Simulation summary

compound  space group  case  theory  remark  energy of formation [eV]
WTa2Hf2C5  R-3m, rhombohedral  neutral vacancy on the W sublattice, 40-atom simulation cell, with respect to the elemental phases  hybrid DFT (HSE06)  doubtful: it includes the strain energy of another functional's geometry  1.90
Tl2RbCsI4  P2/m, monoclinic  neutral vacancy on the Rb sublattice, 32-atom simulation cell, with respect to the elemental phases  DFT (r2SCAN)  -  4.23
CuPt  I4_1/amd, tetragonal  neutral vacancy on the Pt sublattice, in the platinum-rich limit, using a cell of 32 atoms  DFT (r2SCAN)  -  1.10
Zn3AuNiPtZr3  P3, trigonal  neutral Au on the Zn site, 27-atom simulation cell, with respect to the elemental phases  r2SCAN+SOC  doubtful: it includes the strain energy of another functional's geometry  -0.09
Ti4La3O12  Amm2, orthorhombic  neutral Ti on the La site (site 2 of 3), 38-atom simulation cell, with respect to the elemental phases  DFT-PBEsol  -  3.88
Zr3MoSi2  Pmc21  neutral Zr vacancy (site 3 of 3), 24-atom cell, from the pure elements  DFT (LDA)  doubtful: it includes the strain energy of another functional's geometry  3.79
RhFeSrAs2  I-4m2, tetragonal  neutral vacancy on the Sr sublattice, 25-atom simulation cell, with respect to the elemental phases  DFT-PBEsol  -  2.69
PtRhYSi2  I-4m2, tetragonal  neutral native Rh interstitial, 25-atom simulation cell, with respect to the elemental phases  r2SCAN+SOC  doubtful: it includes the strain energy of another functional's geometry  1.80
Sr3TaTi2O9  P-3m1  neutral Sr-on-Ti antisite, 45-atom cell, from the pure elements  DFT (r2SCAN)  doubtful  3.76
GaRh6V  P4/mmm, tetragonal  neutral vacancy on the Rh sublattice (next to 8 Rh and 4 V), 32-atom simulation cell, with respect to the elemental phases  hybrid DFT (HSE06)  doubtful: it includes the strain energy of another functional's geometry  2.72
CaPd7  Fm-3m  neutral Pd vacancy (next to 2 Ca and 10 Pd), 32-atom cell, Pd-rich  hybrid DFT (HSE06)  doubtful: it includes the strain energy of another functional's geometry  0.99
Al4GaIr5  P4/mmm, tetragonal  neutral Ga on the Ir site (site 1 of 3), 40-atom simulation cell, with respect to the elemental phases  rMS-RPBEl  doubtful: it includes the strain energy of another functional's geometry  2.70
Al4Ga3P6As  R3m, rhombohedral  neutral Ga on the Al site (site 3 of 4), 56-atom simulation cell, with respect to the elemental phases  hybrid DFT (HSE06)  doubtful: it includes the strain energy of another functional's geometry  0.45
Hf2BTe  R-3m, rhombohedral  neutral vacancy on the B sublattice, 28-atom simulation cell, with respect to the elemental phases  DFT (r2SCAN)  -  2.63
ZnCuBa2O4  P4/mmm, tetragonal  neutral H interstitial, 32-atom simulation cell, with respect to the elemental phases  DFT-PBEsol  -  0.58
MnCuNaSe2  Cm, monoclinic  neutral native Se interstitial, 30-atom simulation cell, with respect to the elemental phases  MACE-MPA-0 (machine-learned potential)  -  1.53
CoAg3Al3  R3m  neutral Al vacancy (site 3 of 3), 28-atom cell, from the pure elements  DFT-PBEsol  doubtful: the cells may differ in a second way, such as a distortion that only some of them made, so their differences needn't come from the stated change  0.80
AgNbTaS4  -  neutral vacancy on the Nb sublattice in a sheet, 28-atom simulation cell, with respect to the elemental phases  DFT-PBEsol  -  5.16
Mo4WNb3  P4/mmm, tetragonal  neutral vacancy on the Mo sublattice (14-fold site), 32-atom simulation cell, with respect to the elemental phases  rMS-RPBEl  doubtful: it includes the strain energy of another functional's geometry  3.87
NiAuIn4  P4/mmm  neutral In vacancy, 24-atom cell, from the pure elements  DFT (r2SCAN)  doubtful  1.42
InSc2Mg  Pmmm, orthorhombic  neutral vacancy on the In sublattice, 32-atom simulation cell, with respect to the elemental phases  r2SCAN+SOC  doubtful: it includes the strain energy of another functional's geometry  2.73
WTaN  P31m, trigonal  neutral vacancy on the N sublattice (site 1 of 2), 27-atom simulation cell, with respect to the elemental phases  PET-OMAD-S (machine-learned potential)  -  1.84
ZrNb2N3  P-6m2  neutral N vacancy (site 1 of 3), 48-atom cell, from the pure elements  MACE-MPA-0 (machine-learned potential)  -  2.18
TiW2Si2C5  P3m1, trigonal  neutral vacancy on the Si sublattice (site 2 of 2), 40-atom simulation cell, with respect to the elemental phases  hybrid DFT (HSE06)  doubtful: it includes the strain energy of another functional's geometry  3.41